Calculated properties

We ran PET-OMAD-S (machine-learned potential) on Al1 Ta2 W1 [P4/mmm] and found that its c44 is 94.74 GPa, its Poisson's ratio (Voigt–Reuss–Hill average) is 0.317, its longitudinal wave speed cL in a polycrystal is 4.596 km/s, its isotropic aggregate VS is 2.381 km/s and its Debye temperature derived from elastic moduli is 311.6 K.